Simulation summary

1. GdZnIn (P63/mmc): r²SCAN quadrupole coupling size (Zn) 15.2 MHz, highest NQR line (Zn) 4.57 MHz, field gradient Vzz (In) 10.6 ×10²¹ V/m², field gradient's asymmetry (In) 0.00, quadrupole coupling size (In) 198 MHz, highest NQR line (In) 33.0 MHz
2. BaSrYCu4O8 (Amm2): r²SCAN quadrupole coupling size (Sr) 34.2 MHz, highest NQR line (Sr) 5.52 MHz, field gradient Vzz (Y) -2.45 ×10²¹ V/m², field gradient's asymmetry (Y) 0.46
3. Sc2RuCu2 (I4/mmm): r²SCAN quadrupole coupling size (Ru) 39.8 MHz, highest NQR line (Ru) 11.9 MHz, field gradient Vzz (Cu) 0.41 ×10²¹ V/m², field gradient's asymmetry (Cu) 0.00, quadrupole coupling size (Cu) 2.17 MHz, highest NQR line (Cu) 1.09 MHz
4. Sr2ZnIn (P4/mmm): r²SCAN quadrupole coupling size (Zn) 4.85 MHz, highest NQR line (Zn) 1.46 MHz, field gradient Vzz (In) -9.62 ×10²¹ V/m², field gradient's asymmetry (In) 0.00, quadrupole coupling size (In) 180 MHz, highest NQR line (In) 29.9 MHz